* amorphous Ga-Zn-O with Ga:Zn = 1:1, Ga atom (bonded to 5 O at 1.88 to 2.02 Å), sample 3, generated by quenching, no defect introduced: r2SCAN with semicore states (remark: such values missed their lab check; a learned potential made the glass) ⁷¹Ga quadrupolar coupling constant C_Q -25.3 MHz
* slab model of the monoclinic HfO₂ (111) surface (P21/c, free-standing, 6 cation layers), bare film, 1 Hf replaced by Ti per 49 Å², dopants in the first cation layer: r2SCAN+rVV10 (remark: not checked against measurements; the k-mesh can miss a band edge) IP (surface near the dopants) 7.44 eV, ionization energy at the surface far from the dopants 7.18 eV, E_vac − E_CBM at the surface near the dopants 3.82 eV, EEA at the face opposite the dopant side 3.56 eV, theoretical VBM–CBM gap (counting any surface states) 3.62 eV
* substitutional Nb on the Ru site in amorphous Ru₅₀Ti₅₀, sample mean, one value per site: RPBE on r2SCAN geometries (remark: not checked against measurements; a learned potential made the glass) ΔE_sub, reference: bulk Nb, bulk Ru 0.67 eV
* sphalerite-structure ZnO:(Na,Al) with 25 at.% Na and 25 at.% Al relative to all cations, fully relaxed Zn₂₄Na₁₂Al₁₂O₄₈ supercell, one special quasi-random structure: r2SCAN (remark: not checked against measurements) energy difference from the wurtzite phase, E − E_wurtzite 31.9 meV per formula unit
* S-on-O substitution near the interface between an amorphous HfO₂ overlayer and a MoS₂ monolayer, interface 2, depth 1.4 Å into a-HfO₂, 3 hafnium neighbors: HSE06+D3(BJ) (remark: one site in one model; includes a wider rearrangement of the stack; not converged with the cell's size; an unsure charge correction; its depth differs with its charge; this method missed its lab check) spacing of the (q/q−1) and (q+1/q) charge transition levels, U_eff = ε(q/q−1) − ε(q+1/q), at q = +5 -0.53 eV
* O-vacancy defect in an a-In-Ga-O film composition of In:Ga = 1:5 (atomic): HISS + transition-state theory with r2SCAN prefactors (remark: a learned potential made the glass; not checked against measurements) standard deviation over samples of Ea for defect diffusion, charge state +2, T from 100 to 400 °C 0.25 eV
* reaction of NH₂OH with SiH(OH)₂(GeH₃) in water to give SiH(OH)₂(ONH₂) and GeH₄, pure water as a continuum only, non-dissociated solutes at 1 mol/L: PBE0-D3(BJ)/SMD//B3LYP-D4 (remark: checked against only a few measurements) G(products) − G(reactants) at 25 °C -82.7 kJ/mol
* Ge(100)-(2×1) surface with one OH and one H per dimer (all OH on the same side of the dimer row), etch step (*Ge)2(*GeH)Ge(OH) + H2O(g) → (*Ge)2Ge(OH)2 + *GeH2 (H2O breaking the Ge-Ge dimer bond), at the Ge that loses its 2.51 Å bond, starting from O at 1.80 Å and Ge at 2.44, 2.45, 2.51 Å, 1.28 nm² surface cell: transition-state theory on rev-vdW-DF2//r2SCAN+rVV10 (remark: r2SCAN+rVV10 missed its lab check on barriers) log10 of the forward rate per vacant site (s⁻¹) from the gas at a reactant partial pressure of 1 Torr and 250 °C -2.5, log10 of the forward rate per vacant site (s⁻¹) from the gas at a reactant partial pressure of 1 Torr and 600 °C -0.7, log₁₀ of the surface reaction rate constant k (s⁻¹) from the adsorbed state at 25 °C -6.2, log₁₀ of the surface reaction rate constant k (s⁻¹) from the adsorbed state at 250 °C 1.3, log₁₀ of the surface reaction rate constant k (s⁻¹) from the adsorbed state at 600 °C 5.3
* sixth intermediate in the aqueous cleavage of the Ge-O bond of Ge(OH)3-OSiH3 (a cluster model of SiGe's oxide) by oxalic acid, 3 further explicit waters, etchant at 1 mol/L, associative path; at this point: adduct: B3LYP-D4/C-PCM d(Ge–O) for the bond to the leaving group 2.112 Å
* niobium nitride (Nb₄N₃) [I4/mmm], dissolved Ca, chemical potentials bounded by the elemental phases or spontaneous vacancy formation, competing compounds not considered: RPBE on r2SCAN geometries (remark: the same calculation in r2SCAN missed its lab check) equilibrium Ea for Nb-vacancy-assisted diffusion from the ground-state site, Nb-rich 4.61 eV, activation energy for Nb-vacancy-mediated diffusion at equilibrium under N-rich conditions, referenced to the most stable site 3.24 eV
* a-MgSiO₃, reaction Mg-O + H2 → Mg-H + H-O of one molecule with one Mg-O bond, one representative bond of length 2.21 Å between the attacked Mg (bound to 5 O) and the departing O (bound to 2 Si and 1 Mg, at 90° and 120° to the bond): r2SCAN on r2SCAN+rVV10 geometries (remark: barely checked against measurements; a learned potential made the glass; other bonds change too; probably about 0.2 eV too low, to judge by coupled cluster on molecules; the search is unsure in glasses with a metal; the highest of 2 saddles) ETS (vs. free gas + empty glass) 2.73 eV, reaction barrier measured from the molecule's most stable state beside the bond 2.68 eV
* nitrided SiO2 on 4H-SiC(11-20), N atom (bonded to 3 Si at 1.75 to 1.77 Å; 5.1 Å from the defect's centre; 0.9 Å into the 4H-SiC from the interface) at interstitial H (charge -1; 3.5 Å into the amorphous SiO2 from the interface) in a stack: r2SCAN ΔSCF on HSE06 geometries (remark: atoms' shifts narrowly missed their lab check; one small model of the interface) ΔEB(N 1s) relative to the same atom in the defect-free system -0.34 eV